Within GGA-PBEsol, Sn4Se3S (space group Cm) is found to have a largest normal-mode wavenumber at the simulation cell's Brillouin-zone center of 265.5 1/cm and a mixing energy relative to SnS and SnSe in the I4/m structure of 2.886 meV atom⁻¹.
Cs3KAuCl3 (space group P4/mmm) was studied in HSE, where its largest normal-mode wavenumber at the simulation cell's Brillouin-zone center equals 108.0 1/cm and its mixing energy relative to K4AuCl3 and Cs4AuCl3 in the Pm-3m structure equals 18.54 meV atom⁻¹.
L10 MnPd (space group P4/mmm) (-0.75% uniaxial strain along [110]) was studied in PET-OMat-S (machine-learned potential), where its largest normal-mode wavenumber at the simulation cell's Brillouin-zone center equals 200.1 1/cm, its E_strained − E_unstrained equals 0.093 meV atom⁻¹ and its uniaxial stress (tension positive) equals -0.054 GPa.
Within HSE, In4Bi3Sb (space group P-43m) is found to have a largest normal-mode wavenumber at the simulation cell's Brillouin-zone center of 161.7 1/cm and a mixing energy relative to InSb and InBi in the F-43m structure of 3.768 meV atom⁻¹.
Within LDA, Cs2K2ZnBiP (space group R3m) is found to have a largest normal-mode wavenumber at the simulation cell's Brillouin-zone center of 396.4 1/cm.
CsAgZnSe2 (space group I-4m2) was studied in r²SCAN, where its largest normal-mode wavenumber at the simulation cell's Brillouin-zone center equals 176.8 1/cm.
Within HSE, ordered Cs2Mo0.5W0.5O2S2 (space group C2) is found to have a largest normal-mode wavenumber at the simulation cell's Brillouin-zone center of 922.4 1/cm and a mixing energy relative to Cs2MoO2S2 and Cs2WO2S2 in the C2/c structure of 0.031 meV atom⁻¹.
Within SevenNet-l3i5 (machine-learned potential), RhSi2 (space group I4/mcm) is found to have a largest normal-mode wavenumber at the simulation cell's Brillouin-zone center of 383.9 1/cm.
PbSO (space group P21212) was studied in MACE-MPA-0 (machine-learned potential) (remark: doubtful: it relaxed to a cell whose proportions differ from the given one's by over 8%), where its largest normal-mode wavenumber at the simulation cell's Brillouin-zone center equals 495.6 1/cm and its mixing energy relative to PbO2 and PbS2 in the Pbcn structure equals 18.16 meV atom⁻¹.
Within PET-MAD-S 1.6 (machine-learned potential), Au2ZnGeS4 (space group I-4) is found to have a largest normal-mode wavenumber at the simulation cell's Brillouin-zone center of 348.0 1/cm.
Within r²SCAN+D4, Li2TeSeO6F2 (space group Cm) is found to have a largest normal-mode wavenumber at the simulation cell's Brillouin-zone center of 998.6 1/cm and a mixing energy relative to LiSeO3F and LiTeO3F in the C2/m structure of 3.402 meV atom⁻¹.
Within EAM (force field), Pd3PtAl8 (space group Pm-3m) is found to have a largest normal-mode wavenumber at the simulation cell's Brillouin-zone center of 275.4 1/cm and a mixing energy relative to PdAl2 and PtAl2 in the Fm-3m structure of 12.51 meV atom⁻¹.
Within HSE, Li2MgBr3Cl (space group Amm2) is found to have a largest normal-mode wavenumber at the simulation cell's Brillouin-zone center of 343.6 1/cm and a mixing energy relative to Li2MgBr4 and Li2MgCl4 in the Cmmm structure of 5.043 meV atom⁻¹.
Na2YAgI2Br4 (space group P1) was studied in SOGGA, where its largest normal-mode wavenumber at the simulation cell's Brillouin-zone center equals 203.4 1/cm.
Within r²SCAN, Cs2NaInBr2Cl4 (space group I4/mmm) is found to have a largest normal-mode wavenumber at the simulation cell's Brillouin-zone center of 260.5 1/cm.
Within r²SCAN, CsTaF3 (space group Pm-3m) (remark: doubtful: the cells may be in different spin or electronic states, so their differences needn't come from the stated change) is found to have a largest normal-mode wavenumber at the simulation cell's Brillouin-zone center of 411.4 1/cm.
Within MACE-MPA-0 (machine-learned potential), LuNi3Cu2 (space group P6/mmm) is found to have a largest normal-mode wavenumber at the simulation cell's Brillouin-zone center of 317.3 1/cm.
ZnCdSSe (space group Pmc21) was studied in GGA-PBEsol, where its largest normal-mode wavenumber at the simulation cell's Brillouin-zone center equals 308.9 1/cm.
MgLi2SnS4 (space group I-42m) was studied in r²SCAN, where its largest normal-mode wavenumber at the simulation cell's Brillouin-zone center equals 372.1 1/cm.
Within r²SCAN, ordered CsSr0.5Ca0.5As (space group P-4m2) is found to have a largest normal-mode wavenumber at the simulation cell's Brillouin-zone center of 202.6 1/cm.
Within SevenNet-l3i5 (machine-learned potential), CrAu4 (space group C2/m) (+4.5% biaxial strain in the (001) plane, other dimensions held) is found to have a largest normal-mode wavenumber at the simulation cell's Brillouin-zone center of 116.2 1/cm.
ordered K0.5Rb0.5SrBi (space group P4mm) was studied in MACE-MPA-0 (machine-learned potential), where its largest normal-mode wavenumber at the simulation cell's Brillouin-zone center equals 127.7 1/cm and its mixing energy relative to RbSrBi and KSrBi in the P4/nmm structure equals 2.091 meV atom⁻¹.
Within HSE, Cd2Zn4SeS5 (space group P1) is found to have a largest normal-mode wavenumber at the simulation cell's Brillouin-zone center of 317.9 1/cm and a mixing energy relative to CdZn2Se3 and CdZn2S3 in the Cc structure of 3.547 meV atom⁻¹.
Within r²SCAN, CsRb2KAu2Bi2 (space group Pm) is found to have a largest normal-mode wavenumber at the simulation cell's Brillouin-zone center of 148.6 1/cm and a mixing energy relative to CsK3Au2Bi2 and CsRb3Au2Bi2 in the Pm structure of -0.976 meV atom⁻¹.
KSeBiS (space group Cm) was studied in MACE-MPA-0 (machine-learned potential), where its largest normal-mode wavenumber at the simulation cell's Brillouin-zone center equals 349.7 1/cm.
Bi2Se2Te (space group Cm) was studied in r²SCAN+D3(BJ), where its largest normal-mode wavenumber at the simulation cell's Brillouin-zone center equals 169.2 1/cm.
ZnSc2SSe3 (space group P1) was studied in HSE, where its largest normal-mode wavenumber at the simulation cell's Brillouin-zone center equals 338.8 1/cm.
Within r²SCAN, HfPb3O8 (space group Immm) is found to have a largest normal-mode wavenumber at the simulation cell's Brillouin-zone center of 701.5 1/cm.
Within r²SCAN+D3(BJ)-ATM, TiGeO4 (space group I41/a) is found to have a largest normal-mode wavenumber at the simulation cell's Brillouin-zone center of 817.1 1/cm.
Within r²SCAN, ordered BaS0.75Te0.25 (space group Pmmm) is found to have a largest normal-mode wavenumber at the simulation cell's Brillouin-zone center of 202.8 1/cm.
CaIn2PbI3Br3 (space group P1) was studied in r²SCAN, where its largest normal-mode wavenumber at the simulation cell's Brillouin-zone center equals 184.1 1/cm and its mixing energy relative to CaIn2PbBr6 and CaIn2PbI6 in the R3 structure equals 3.943 meV atom⁻¹.
Within r²SCAN, ordered Cs1.5Rb0.5SbF5 (space group Amm2) is found to have a largest normal-mode wavenumber at the simulation cell's Brillouin-zone center of 530.5 1/cm and a mixing energy relative to Rb2SbF5 and Cs2SbF5 in the Cmcm structure of 2.062 meV atom⁻¹.